Computed values

[MACE-MPA-0 (machine-learned potential)] tetragonal Fe8GaSn5Ge2 in I4/mmm: transverse speed of sound in a polycrystal = 1.423 km/s, elastic Debye temperature = 194.7 K
[PET-OMat-S (machine-learned potential)] tetragonal BaCa3Mg4P4H4 in I4mm: transverse speed of sound in a polycrystal = 3.167 km/s, elastic Debye temperature = 393.2 K
[PET-MAD-S 1.6 (machine-learned potential)] monoclinic Ti4NbMoSi2 in Pm: transverse speed of sound in a polycrystal = 3.570 km/s, elastic Debye temperature = 476.9 K
[PBEsol] Fe4CoGa2 in R-3m: transverse speed of sound in a polycrystal = 3.096 km/s, elastic Debye temperature = 456.5 K